Calculated properties

crystal; symmetry; system; functional; remark; result; experiment
GaAlAs₂; #156; point defect Sn_Ga (site 3 of 3), site fraction 1/9; GGA-PBE; doubtful; "total spin magnetic moment of the cell 0.375 Bohr magnetons; largest on-site spin moment 0.053 Bohr magnetons"; -
LaSn2Pb; P4/mmm; -; GGA-PBE; -; formation energy per atom -0.53 eV per atom; -
SnGe; P3m1; Mn substituting for Sn (site 3 of 4), 1 in 16; r²SCAN; doubtful; substitution energy 0.70 eV; -
AuAgIn; #216; point defect Pb_In, site fraction 1/8; AM05; doubtful: it includes the strain energy of another functional's geometry; substitution energy 0.47 eV; -
BaSrHf₂O₆; #65; -; GGA-PBE; -; formation energy per atom -3.31 eV per atom; -
TiMoN₂; #187; point defect Bi_Ti, site fraction 1/9; GGA-PBEsol; -; density of states within about 0.4 eV of the Fermi energy 0.434 states/eV per atom; -
BiInBr₆; -; point defect V_Bi[0] in a sheet, 32-atom simulation cell, biaxially strained in-plane by +2.4%; HSE; -; conduction band minimum below the vacuum level 5.61 eV; -
Bi2Te; P-3m1; -; GGA-PBE; doubtful; density of states within about 0.4 eV of the Fermi energy 0.525 states/eV per atom; -
alpha-cristobalite SiO2; P41212; (100) surface, 5.0 Å film; PBE0@PBE; -; calculated VBM–CBM gap 8.50 eV; bulk SiO2 (phase not stated): band gap 9.0 eV (300 K)
AuCuFe₂Bi₂; #115; -; GGA-PBEsol; -; magnetic moment per atom 0.87 μB/atom; -
MoSeTe; #164; 2D sheet, 2-layer stack; PBE+D3(BJ); -; "average nearest-neighbor distance ⟨d_NN⟩ 2.598 Å; distance between the outermost atomic planes 9.996 Å; mean spacing of neighbouring layers 6.415 Å"; -
TaVC₂(110) surface; #123; t_film = 8.6 Å; r²SCAN; doubtful: it includes the strain energy of another functional's geometry; specific surface energy 1.40 J/m^2; -